Simulation summary

tetragonal Ag8Y in I4/mmm, slab: large by DFT-r2SCAN → r2SCAN adsorption energy difference (H2O minus NH3) 0.153 eV